## a regular Si-Si bond with added H near the interface of SiO2 on Si0.75Ge0.25(001) strained to Si, 1.5 Å into the Si0.75Ge0.25 from interface 1
TASK results
remark: one site in one model; the passivant doesn't stay bonded at the defect; the defect moves or rebonds away from this site; the same calculation in HSE06 missed its lab check
ε(0/-1) − E_VBM, Si0.75Ge0.25: 0.60 eV

## dissociation of adsorbed CH3CNHCH into adsorbed CH3CNCH and H on the Co/Si-terminated CoSi2(110) surface
r2SCAN+rVV10//rev-vdW-DF2 results
remark: not checked against measurements
energy of reaction with all species adsorbed separately: 0.01 eV

## gaseous W(CH3)3F3
ωB97X-D3(BJ) results
μ_tot: 2.46 D

## orthorhombic hafnium(IV) oxide (space group Pca2_1, No. 29), titanium–silicon defect pair (Ti(Hf)–Si(Hf)), charge -3, spin 3/2, about C1 symmetry, nucleus: O with 1 Si at 1.68 Å and 2 Hf at 2.17 to 2.22 Å, 3.65 Å from the atom with the most spin
DD-PBE0 on HSE06 geometries results
remark: a state with opposed spins is lower; the ground state is unsure; the electron may be partly the host's own
isotropic hyperfine interaction with the oxygen-17 nucleus: -23.1 MHz
electron–nuclear dipolar coupling constant T for ¹⁷O (A∥ = A_iso + 2T): -3.41 MHz
Voronoi atomic spin population ρ: 0.067 electrons

## In-Ga-Zn oxide (amorphous, 5:1:3 metal atomic ratio), In atom (bonded to 6 O at 2.10 to 2.47 Å), defect-free, quenched sample 6
r2SCAN with semicore states results
remark: such values missed their lab check, which had only other elements; a learned potential made the glass
¹¹⁵In quadrupolar coupling constant C_Q: 235 MHz

## Mg at the Σ11 (332)[1-10] symmetric tilt grain boundary of fcc Cu, substituting for Cu 3.3 Å from the boundary plane, one solute atom per 1.20 nm²
DFT (r2SCAN) results
remark: this method missed its lab check
segregation energy relative to a substitutional site in bulk Cu (negative = favorable segregation): -0.07 eV

## wurtzite ZnO (space group P63mc), Cr on Zn's site, net spin 2 μB at charge +2 and 3 μB at charge +1
HISS results
remark: such values missed their lab check
vertical photoluminescence energy for electron capture at charge +2: 0.41 eV
vertical optical transition energy for electron ionization at q = +1: 3.29 eV
vertical photoluminescence energy for hole capture at charge +1: 0.18 eV
vertical optical transition energy for hole ionization at q = +2: 3.05 eV

## strontium and hafnium co-doped AlN, rocksalt phase, at 4.17% and 4.17% of the cation sites, respectively, stress-free, one quasi-random Al44Sr2Hf2N48 cell
HSE06 on r2SCAN+rVV10 geometries results
remark: this method missed its lab check
calculated band gap Eg (counting any defect levels): 4.1 eV

## α-cristobalite SiO2(101) with 4.9 single silanols per nm², C atom (in C9H17N2O3Ti; bonded to 3 H and N; one of 4 alike) of the adsorbed product of the step O-Ti(C5H5)(NMe2)2* + O3 → O-Ti(NMe2)2(C5H5O3)* (earlier: TiCp(NMe2)3 binds at O-H and loses NMe2 as HNMe2), coverage 0.61 per nm²
PBEsol ΔSCF on r2SCAN+rVV10 geometries results
remark: not checked against measurements; the product may have lower forms
core-level C 1s binding-energy shift (relative to C bonded to 3 H and N in gaseous TiCp(NMe2)3): 0.53 eV

## rutile tin(IV) oxide, rhodium incorporated on the tin sublattice (Rh(Sn)), charge 0, spin 1/2, about D2h symmetry, nucleus: Sn with 6 O at 2.06 to 2.07 Å, 3.18 Å from the atom with the most spin, mean of 2 alike
PBEsol on HSE06 geometries results
Voronoi atomic spin population ρ: -0.001 electrons

## Ge(100)(2×1) with 0.5 ML OH and 0.5 ML H paired on each dimer, with OH confined to one side of the row, surface Ge atom (bonded to 3 Ge, and to O of the adsorbate; 1.7 Å below the adsorbate-free surface's top heavy atom) beside reacted CO (turned into CHO2 (with OH from the slab, on Ge)), coverage 0.78 per nm²
HSE06 ΔSCF on r2SCAN+rVV10 geometries results
remark: a 3p hole stands in for the 3d one; other products may be lower
binding energy Eb of the germanium 3d5/2 level with respect to the vacuum level of the surface without adsorbates (calibrated to one measured line): 34.67 eV
Ge 3d5/2 binding energy shift relative to the substrate peak: 0.72 eV

## In-Ga-Zn oxide (amorphous, 3:1:2 metal atomic ratio), O atom (bonded to 2 In and 1 Zn; to 3 In and 1 Zn without the defect; 2.63 Å from the defect) at an O vacancy with one H 4.0 Å away (charge -1; as H on metal; the missing O was bonded to 2 In and 2 Zn; the metals nearest to the vacant site are In at 1.3 Å, In at 1.7 Å, In at 2.8 Å, Zn at 3.8 Å and Ga at 3.8 Å)
HSE06 on r2SCAN geometries results
remark: such values missed their lab check; a learned potential made the glass; metals trap two of the electrons, and in HSE06 such forms are almost never as stable as charge +1
¹⁷O quadrupolar coupling constant C_Q: 5.48 MHz

## reaction TiCl4(g) + 2 (CH3)3CNH2(g) → TiN(s) + CH3C(CH2)CH3(g) + CH3C(CH3)NH(g) + CH3(g) + 4 HCl(g)
RPBE//rev-vdW-DF2 results
remark: this method missed its lab check, putting depositions too far uphill
E_elec(products) − E_elec(reactants): 5.31 eV
reaction free energy ΔG(T = 200 °C, pi = 1 bar for each gas): 1.85 eV
reaction free energy ΔG(T = 300 °C, pi = 1 bar for each gas): 1.27 eV
reaction free energy ΔG(T = 400 °C, pi = 1 bar for each gas): 0.68 eV

## CNH2 surface species on a Ni2Al3(10-11) slab with aluminum termination
RPBE//rev-vdW-DF2 results
remark: the same calculation in rev-vdW-DF2 missed its lab check
formation energy (gas-phase references: CH4, NH3, H2): 1.65 eV

## a-InGaZnO4 (cooling rate 3 K/ps), O atom (bonded to 1 In, 1 Ga and 1 Zn at 1.84 to 2.20 Å) (the higher in coupling of 2 such), defect-free, quenched sample 6
LAK on r2SCAN geometries results
remark: such values missed their lab check; a learned potential made the glass
¹⁷O quadrupolar coupling constant C_Q: 4.89 MHz

## SiO2 on the polar faces of 4H-SiC, C vacancy (charge -2; 6.4 Å into the 4H-SiC from the interface at the Si face (0001) of 4H-SiC; nearest its centre are Si at 1.2 Å, Si at 1.9 Å and Si at 1.9 Å) in a stack
PBEsol on HSE06 geometries results
remark: atoms' shifts narrowly missed their lab check; one small model of the interface
change in C 1s binding energy on introducing the defect (initial-state model, 5-atom average at 3.2 Å from the defect centre): -0.89 eV
Si 2p ΔBE due to the defect (initial state, single atom, r = 3.2 Å from the defect centre): -0.92 eV

## pristine NiSi(010) in the Pnma setting with b as the smallest lattice parameter, F atom (bonded to Si; one of 2 alike) of intact adsorbed SiF2, coverage 0.89 per nm²
PBEsol ΔSCF on r2SCAN+rVV10 geometries results
remark: not checked against measurements; the thin slab distorts; the surface is metastable, as it has a lower form; at best metastable, as a reacted form is lower
ΔBE(F 1s) vs. F bonded to Si in SiF2(g) (adsorbate-free surface work function Φ added): -2.88 eV

## amorphous Ga-Zn oxide (Ga:Zn = 5:1), O atom (bonded to 2 Ga and 1 Zn at 1.83 to 2.06 Å), defect-free, quenched sample 6
LAK on r2SCAN geometries results
remark: such values missed their lab check; a learned potential made the glass
¹⁷O quadrupolar coupling constant C_Q: -3.70 MHz

## wurtzite GaN (space group P63mc), In on Ga's site next to Mn on Ga's site, charge -1, spin 5/2, about Cs symmetry, nucleus: Mn with 4 N at 2.06 to 2.07 Å, part of the defect and with the most spin
PBEsol on HSE06 geometries results
remark: not checked against measurements
e²Qq/h (⁵⁵Mn): -7.08 MHz

## Ga on Hf's site near the interface of amorphous HfO2 on amorphous In3GaZn2O8, 0.7 Å into the amorphous HfO2 from interface 2, at a site bonded to 8 O, Fermi level at the VBM of amorphous In3GaZn2O8, against α-Ga and hcp Hf
DFT (r2SCAN) results
remark: one site in one model; not checked against measurements
E_form(q = 0): 7.19 eV
E_form(q = -1): 7.52 eV

## saddle point for the gas-phase RuCl4 + HCOOH → Ru(HCOO)Cl3 + HCl protonolysis reaction, triplet path
ωB97X-D3(BJ) results
d(Ru–Cl) of the breaking bond: 2.51 Å
Ru-Cl Mayer bond order (breaking bond): 0.49
d(H–O) of the breaking bond: 1.60 Å
H-O Mayer bond order (breaking bond): 0.13
r_Ru–O (forming bond): 2.02 Å
Mayer bond order of the forming Ru-O bond: 0.72

## homogeneous gas-phase silylation step Co(CH2CHCH2)(CO)3 + Si2Cl6 → Co(SiCl3)(CO)3 + SiCl3CH2CHCH2
PBE0-D3(BJ)//ωB97X-D3(BJ) results
remark: not checked against measurements; part of the path wasn't followed, so the barrier may be higher
enthalpy of the singlet transition state relative to the separated reactants at 298 K: 160.6 kJ/mol

## molybdenum (space group Im-3m, No. 229), ordered La-for-Mo substitution (1 per 16 Mo sites), neutral Mo15La cell of symmetry Pm-3m, in tension along [100], other stresses relaxed
DFT (r2SCAN) results
relative change in volume ΔV/V0 under 1% tensile strain: 0.5 %
relative change in volume ΔV/V0 under 2.5% tensile strain: 1.3 %
relative change in volume ΔV/V0 under 5% tensile strain: 2.7 %
relative change in volume ΔV/V0 under 7.5% tensile strain: 3.9 %
relative change in volume ΔV/V0 under 8.8% tensile strain: 4.5 %
relative change in volume ΔV/V0 under 10% tensile strain: 5.0 %

## unpassivated Si(111) surface in the 2×2 adatom–rest-atom structure, surface Si atom (bonded to H and 3 Si; 1.1 Å below the adsorbate-free surface's top heavy atom) beside reacted HCl (split into Cl (on Si) and H (on Si)), coverage 0.65 per nm²
r2SCAN ΔSCF on r2SCAN+rVV10 geometries results
remark: the real surface's full reconstruction is left out; other products may be lower
binding energy Eb of the silicon 2p3/2 level with respect to the vacuum level of the surface without adsorbates (calibrated to one measured line): 104.29 eV
Si 2p3/2 binding energy shift relative to the substrate peak: 0.22 eV
initial-state contribution to the Si 2p3/2 core-level shift relative to the substrate peak: -0.10 eV
screening component of the substrate-referenced silicon 2p3/2 binding-energy shift: 0.32 eV